Computed values

Formula	Case	Functional	Strongest IR peak position (50–180 cm⁻¹, HSE06) [cm^-1]	IR intensity IIR of the strongest band from 50 to 180 cm⁻¹ at the HSE06 level [km/mol per formula unit]	Volume-normalised total infrared band strength in the range 50–180 cm⁻¹ at the HSE06 level [km/mol per Å³]	Strength of the dominant infrared absorption band in the 50–180 cm⁻¹ window normalised to the summed band strength of the whole spectrum, from the HSE06 hybrid functional [%]	Highest Γ-point phonon frequency without LO–TO splitting (HSE06) [cm^-1]
dolomite-type SrSnB₂O₆	window: 50 180	HSE06	144	203	3.06	3	1261